Simulation summary

When a gain peak (mostly the antisymmetric N-H stretch of NH2 bonded to Si; the lower in wavenumber of 2 such) in the infrared difference spectrum (after less before, reacting groups only, field normal to the surface, 20 cm-1 line width) of the step N-H* + HfCl4 → N-HfCl3* + HCl on α-cristobalite SiO₂(101) at a coverage of 4.9 NH₂ nm⁻² (1.6 nm² supercell) is calculated with r2SCAN+rVV10 (remark: such values missed their lab check in r2SCAN+rVV10; one of several forms of this termination; the product may have lower forms), the band position (harmonic approximation) is 3556 cm⁻¹. We ran PBEsol on the band of the skeletal bend at N bonded to two C and Hf (mixed with the skeletal bend at Hf bonded to three N and Si; Hf-N stretch of N bonded to two C and Hf; the lower in wavenumber of 2 such; one mode per cell) at the reacting site after the step Si-H* + Hf(NEtMe)4 → Si-Hf(NEtMe)3* + HNEtMe on H-passivated Si(100)-2×1 surface made up of H–Si–Si–H dimers (1.2 nm² supercell) (remark: the product may have lower forms) and found that its band position (harmonic approximation) is 380 cm⁻¹.